We ran r2SCAN meta-GGA on Ag2HgSiO4 (space group Fmm2) (remark: has imaginary modes; may be too low, without LO-TO splitting) and found that its frequency of the highest phonon mode is 918 1/cm. When cubic ordered MgSe<sub>0.75</sub>S<sub>0.25</sub> (space group Pm-3m) is calculated with r2SCAN meta-GGA, the frequency of the highest phonon mode is 349 1/cm, the frequency of the uppermost LO branch as q → 0 is 338 1/cm, the phonon band center is 178 1/cm, the first-moment Debye temperature is 342 K, the largest phonon DOS gap is 0 1/cm and the zero-point energy is 33.1 meV atom⁻¹. We ran r²SCAN+rVV10 on orthorhombic BaThBr<sub>6</sub> (space group Pmma) and found that its frequency of the highest phonon mode is 182 1/cm, its frequency of the uppermost LO branch as q → 0 is 182 1/cm, its phonon band center is 103 1/cm, its first-moment Debye temperature is 197 K, its largest phonon DOS gap is 0 1/cm and its zero-point energy is 19.1 meV atom⁻¹. When monoclinic Ba<sub>2</sub>TaN<sub>3</sub> (space group C2/c) is calculated with r2SCAN meta-GGA, the frequency of the highest phonon mode is 950 1/cm, the frequency of the uppermost LO branch as q → 0 is 950 1/cm, the phonon band center is 278 1/cm, the first-moment Debye temperature is 534 K, the largest phonon DOS gap is 192 1/cm and the zero-point energy is 51.8 meV atom⁻¹. When triclinic CuRuF<sub>6</sub> (space group P-1) is calculated with r2SCAN meta-GGA (remark: may be too low, without LO-TO splitting), the frequency of the highest phonon mode is 643 1/cm. When rhombohedral strontium nitride chloride (Sr<sub>2</sub>NCl) (space group R-3m) is calculated with r2SCAN meta-GGA, the frequency of the highest phonon mode is 452 1/cm, the frequency of the uppermost LO branch as q → 0 is 452 1/cm, the phonon band center is 182 1/cm, the first-moment Debye temperature is 349 K, the largest phonon DOS gap is 16 1/cm and the zero-point energy is 33.8 meV atom⁻¹. When hexagonal VW<sub>3</sub>Se<sub>8</sub> (space group P-6m2) is calculated with r²SCAN+rVV10 (remark: may be too low, without LO-TO splitting), the frequency of the highest phonon mode is 361 1/cm. When tetragonal SmPS<sub>4</sub> (space group I4<sub>1</sub>/acd) is calculated with r2SCAN meta-GGA, the frequency of the highest phonon mode is 596 1/cm, the phonon band center is 250 1/cm, the first-moment Debye temperature is 481 K, the largest phonon DOS gap is 125 1/cm, the zero-point energy is 46.6 meV atom⁻¹ and the constant-volume specific heat capacity at 298 K is 0.415 J g⁻¹ K⁻¹. When monoclinic AlTaS<sub>4</sub> (space group P2/m) is calculated with r²SCAN+rVV10 (remark: has imaginary modes; may be too low, without LO-TO splitting), the frequency of the highest phonon mode is 426 1/cm. We ran r2SCAN meta-GGA on tetragonal copper magnesium tin selenide (Cu<sub>2</sub>MgSnSe<sub>4</sub>) (space group P-42m) (remark: may be too low, without LO-TO splitting) and found that its frequency of the highest phonon mode is 313 1/cm. We ran r²SCAN+rVV10 on cubic Cs<sub>3</sub>SbO<sub>3</sub> (space group P2<sub>1</sub>3) and found that its frequency of the highest phonon mode is 672 1/cm, its frequency of the uppermost LO branch as q → 0 is 672 1/cm, its phonon band center is 193 1/cm, its first-moment Debye temperature is 371 K, its largest phonon DOS gap is 256 1/cm and its zero-point energy is 35.9 meV atom⁻¹. We ran r2SCAN meta-GGA on BiCdS2Cl (space group Pnma) and found that its frequency of the highest phonon mode is 315 1/cm, its phonon band center is 152 1/cm, its first-moment Debye temperature is 292 K, its largest phonon DOS gap is 7 1/cm, its zero-point energy is 28.3 meV atom⁻¹ and its constant-volume specific heat capacity at 298 K is 0.280 J g⁻¹ K⁻¹. We ran r²SCAN+U+rVV10 on monoclinic FeBr<sub>2</sub>·4H<sub>2</sub>O (space group P2<sub>1</sub>/c) and found that its frequency of the highest phonon mode is 3623 1/cm, its frequency of the uppermost LO branch as q → 0 is 3623 1/cm, its phonon band center is 993 1/cm, its first-moment Debye temperature is 1906 K, its largest phonon DOS gap is 1815 1/cm and its zero-point energy is 184.7 meV atom⁻¹. When orthorhombic AgScZrS<sub>4</sub> (space group Imma) is calculated with r2SCAN meta-GGA, the frequency of the highest phonon mode is 374 1/cm, the frequency of the uppermost LO branch as q → 0 is 368 1/cm, the phonon band center is 202 1/cm, the first-moment Debye temperature is 387 K, the largest phonon DOS gap is 0 1/cm and the zero-point energy is 37.5 meV atom⁻¹. We ran r2SCAN meta-GGA on tetragonal Sm<sub>2</sub>Be<sub>2</sub>GeO<sub>7</sub> (space group P-42<sub>1</sub>m) and found that its frequency of the highest phonon mode is 1020 1/cm, its frequency of the uppermost LO branch as q → 0 is 1014 1/cm, its phonon band center is 438 1/cm, its first-moment Debye temperature is 840 K, its largest phonon DOS gap is 65 1/cm and its zero-point energy is 81.5 meV atom⁻¹. When tetragonal indium(II) selenide (InSe) (space group I4/mmm) is calculated with r2SCAN meta-GGA (remark: has imaginary modes; may be too low, without LO-TO splitting), the frequency of the highest phonon mode is 227 1/cm. We ran r2SCAN meta-GGA on scheelite europium(III) vanadate and found that its frequency of the highest phonon mode is 878 1/cm, its frequency of the uppermost LO branch as q → 0 is 877 1/cm, its phonon band center is 370 1/cm, its first-moment Debye temperature is 710 K, its largest phonon DOS gap is 230 1/cm and its zero-point energy is 68.9 meV atom⁻¹. When trigonal Ca<sub>10</sub>(PO<sub>4</sub>)<sub>6</sub>S (space group P-3) is calculated with r2SCAN meta-GGA, the frequency of the highest phonon mode is 1141 1/cm, the frequency of the uppermost LO branch as q → 0 is 1141 1/cm, the phonon band center is 439 1/cm, the first-moment Debye temperature is 843 K, the largest phonon DOS gap is 334 1/cm and the zero-point energy is 81.7 meV atom⁻¹. When orthorhombic BiMgZnO<sub>4</sub> (space group Imma) is calculated with r2SCAN meta-GGA (remark: has imaginary modes; may be too low, without LO-TO splitting), the frequency of the highest phonon mode is 568 1/cm. We ran r2SCAN meta-GGA on monoclinic Ba<sub>3</sub>NF<sub>3</sub> (space group P2<sub>1</sub>/m) and found that its frequency of the highest phonon mode is 423 1/cm, its frequency of the uppermost LO branch as q → 0 is 421 1/cm, its phonon band center is 162 1/cm, its first-moment Debye temperature is 311 K, its largest phonon DOS gap is 0 1/cm and its zero-point energy is 30.1 meV atom⁻¹. We ran r2SCAN meta-GGA on cubic AgFeCr<sub>4</sub>Se<sub>8</sub> (space group F-43m) (remark: may be too low, without LO-TO splitting) and found that its frequency of the highest phonon mode is 283 1/cm. When hexagonal Sr<sub>3</sub>(BO<sub>3</sub>)P (space group P6<sub>3</sub>/mmc) is calculated with r2SCAN meta-GGA, the frequency of the highest phonon mode is 1312 1/cm, the frequency of the uppermost LO branch as q → 0 is 1300 1/cm, the phonon band center is 355 1/cm, the first-moment Debye temperature is 682 K, the largest phonon DOS gap is 297 1/cm and the zero-point energy is 66.1 meV atom⁻¹. When cubic NbRhGe (space group F-43m) is calculated with r2SCAN meta-GGA, the frequency of the highest phonon mode is 290 1/cm, the frequency of the uppermost LO branch as q → 0 is 290 1/cm, the phonon band center is 192 1/cm, the first-moment Debye temperature is 369 K, the largest phonon DOS gap is 0 1/cm and the zero-point energy is 35.8 meV atom⁻¹. We ran r²SCAN+U on SrNi2TeO6 (space group R3) and found that its frequency of the highest phonon mode is 705 1/cm, its frequency of the uppermost LO branch as q → 0 is 703 1/cm, its phonon band center is 350 1/cm, its first-moment Debye temperature is 672 K, its largest phonon DOS gap is 54 1/cm and its zero-point energy is 65.1 meV atom⁻¹. When tetragonal Ba<sub>2</sub>ZrMoO<sub>6</sub> (space group I4/mmm) is calculated with r²SCAN+U, the frequency of the highest phonon mode is 793 1/cm, the phonon band center is 295 1/cm, the first-moment Debye temperature is 566 K, the largest phonon DOS gap is 61 1/cm, the zero-point energy is 54.8 meV atom⁻¹ and the constant-volume specific heat capacity at 298 K is 0.368 J g⁻¹ K⁻¹. We ran r2SCAN meta-GGA on hexagonal Cs<sub>3</sub>Mo<sub>2</sub>O<sub>7</sub>Br (space group P6<sub>3</sub>/mmc) and found that its frequency of the highest phonon mode is 962 1/cm, its phonon band center is 283 1/cm, its first-moment Debye temperature is 543 K, its largest phonon DOS gap is 383 1/cm, its zero-point energy is 52.7 meV atom⁻¹ and its constant-volume specific heat capacity at 298 K is 0.338 J g⁻¹ K⁻¹. When Ba2AlSnS5 (space group Cmc21) is calculated with r²SCAN+rVV10 (remark: has imaginary modes; may be too low, without LO-TO splitting), the frequency of the highest phonon mode is 480 1/cm. When Li3AsO4 (space group Pmn21) is calculated with r2SCAN meta-GGA, the frequency of the highest phonon mode is 899 1/cm, the frequency of the uppermost LO branch as q → 0 is 899 1/cm, the phonon band center is 435 1/cm, the first-moment Debye temperature is 835 K, the largest phonon DOS gap is 196 1/cm and the zero-point energy is 80.9 meV atom⁻¹. We ran r2SCAN meta-GGA on orthorhombic NaEuAsS<sub>4</sub> (space group Ama2) (remark: may be too low, without LO-TO splitting) and found that its frequency of the highest phonon mode is 410 1/cm. When monoclinic Na<sub>2</sub>BaSi<sub>2</sub>O<sub>6</sub> (space group P2<sub>1</sub>) is calculated with r2SCAN meta-GGA, the frequency of the highest phonon mode is 1099 1/cm, the frequency of the uppermost LO branch as q → 0 is 1099 1/cm, the phonon band center is 408 1/cm, the first-moment Debye temperature is 783 K, the largest phonon DOS gap is 137 1/cm and the zero-point energy is 75.9 meV atom⁻¹. When orthorhombic La<sub>2</sub>CuInS<sub>5</sub> (space group Pnma) is calculated with r2SCAN meta-GGA, the frequency of the highest phonon mode is 331 1/cm, the phonon band center is 176 1/cm, the first-moment Debye temperature is 337 K, the largest phonon DOS gap is 0 1/cm, the zero-point energy is 32.7 meV atom⁻¹ and the constant-volume specific heat capacity at 298 K is 0.339 J g⁻¹ K⁻¹. We ran r2SCAN meta-GGA on trigonal ZnHfN<sub>2</sub> (space group P3m1) and found that its frequency of the highest phonon mode is 751 1/cm, its frequency of the uppermost LO branch as q → 0 is 751 1/cm, its phonon band center is 336 1/cm, its first-moment Debye temperature is 644 K, its largest phonon DOS gap is 46 1/cm and its zero-point energy is 62.4 meV atom⁻¹.